Simulation summary

When orthorhombic ZrCs₂Sb₂ in Ibam, orthorhombic is calculated with HSE06, the calculated lowest direct bandgap is 0.86 eV, the bandgap calculated with spin–orbit coupling (SOC) is 0.78 eV and the calculated Eg^dir (with SOC) is 0.84 eV. When monoclinic PbSrGeO₅ in C2/c, monoclinic is calculated with HSE06, the calculated lowest direct bandgap is 3.11 eV, the bandgap calculated with spin–orbit coupling (SOC) is 2.83 eV and the calculated Eg^dir (with SOC) is 3.13 eV. We ran r2SCAN on cubic IrVGe in F4̄3m, cubic and found that its calculated lowest direct bandgap is 1.35 eV and its bandgap calculated with spin–orbit coupling (SOC) is 0.49 eV. When orthorhombic ZrCu₂Cs₂Te₄ in C222, orthorhombic is calculated with HSE06, the calculated lowest direct bandgap is 2.31 eV, the bandgap calculated with spin–orbit coupling (SOC) is 1.87 eV and the calculated Eg^dir (with SOC) is 2.28 eV. We ran HSE06 on Cs3Ce3SnS8 in R-3m and found that its calculated lowest direct bandgap is 0.74 eV. We ran HSE06 on monoclinic Na₂C₂O₄ in P2₁/c, monoclinic and found that its calculated lowest direct bandgap is 5.18 eV and its bandgap calculated with spin–orbit coupling (SOC) is 5.18 eV. When Mg3FeSi2O8 in P21/c is calculated with HSE06, the calculated lowest direct bandgap is 4.08 eV. When orthorhombic MnTmKTe₃ in Cmcm, orthorhombic is calculated with r2SCAN+rVV10 (remark: 4f levels left out), the calculated lowest direct bandgap is 1.78 eV and the bandgap calculated with spin–orbit coupling (SOC) is 1.51 eV. When cubic In₂FeNaF₆ in Fm3̄m, cubic is calculated with HSE06, the calculated lowest direct bandgap is 2.95 eV. When trigonal Cr₂LiRb₃Br₉ in P3̄m1, trigonal is calculated with HSE06, the calculated lowest direct bandgap is 0.46 eV. We ran HSE06 on rhombohedral CaRb₂P₂O₆ in R3̄m, rhombohedral and found that its calculated lowest direct bandgap is 7.18 eV and its bandgap calculated with spin–orbit coupling (SOC) is 6.39 eV. When triclinic C₁₁H₉F₃RuS in P1̄, triclinic is calculated with HSE06, the calculated lowest direct bandgap is 5.21 eV and the bandgap calculated with spin–orbit coupling (SOC) is 5.20 eV. When triclinic VTaCsS₅ in P1̄, triclinic is calculated with HSE06, the calculated lowest direct bandgap is 1.46 eV and the bandgap calculated with spin–orbit coupling (SOC) is 1.43 eV. When trigonal IrInFeO₆ in P3̄1c, trigonal is calculated with r2SCAN+U, the calculated lowest direct bandgap is 0.28 eV and the bandgap calculated with spin–orbit coupling (SOC) is 0.17 eV. We ran HSE06 on monoclinic ThCs₂Br₄F₂ in C2/m, monoclinic and found that its calculated lowest direct bandgap is 5.49 eV, its bandgap calculated with spin–orbit coupling (SOC) is 5.28 eV and its calculated Eg^dir (with SOC) is 5.42 eV. We ran HSE06 on monoclinic Ta₂Nd₂O₇Cl₂ in C2/m, monoclinic (remark: 4f levels left out) and found that its calculated lowest direct bandgap is 4.69 eV, its bandgap calculated with spin–orbit coupling (SOC) is 4.62 eV and its calculated Eg^dir (with SOC) is 4.62 eV. When monoclinic Rb₂RhC₂O₆ in C2/m, monoclinic is calculated with HSE06, the calculated lowest direct bandgap is 2.50 eV. We ran HSE06 on monoclinic BaSb₂Se₄ in P2₁/c, monoclinic and found that its calculated lowest direct bandgap is 1.87 eV, its bandgap calculated with spin–orbit coupling (SOC) is 1.57 eV and its calculated Eg^dir (with SOC) is 1.81 eV. When C10H15Cl in P-1 is calculated with HSE06, the calculated lowest direct bandgap is 6.81 eV and the bandgap calculated with spin–orbit coupling (SOC) is 6.65 eV. When monoclinic C₂H₁₂ClNNa₂O₈P₂ in P2₁/m, monoclinic is calculated with HSE06, the calculated lowest direct bandgap is 6.98 eV and the bandgap calculated with spin–orbit coupling (SOC) is 6.98 eV. We ran HSE06 on monoclinic BiSmK₂Se₄ in P2/m, monoclinic (remark: 4f levels left out) and found that its calculated lowest direct bandgap is 2.56 eV. We ran r2SCAN+rVV10 on orthorhombic TiBeCs₂S₄ in Fddd, orthorhombic and found that its calculated lowest direct bandgap is 2.41 eV. We ran HSE06 on monoclinic LaBr₂Cl in P2₁/m, monoclinic and found that its calculated lowest direct bandgap is 4.82 eV, its bandgap calculated with spin–orbit coupling (SOC) is 4.69 eV and its calculated Eg^dir (with SOC) is 4.69 eV. We ran r2SCAN+rVV10 on IrO2H5Cl6 in C2/c and found that its calculated lowest direct bandgap is 0.30 eV and its bandgap calculated with spin–orbit coupling (SOC) is 0.25 eV.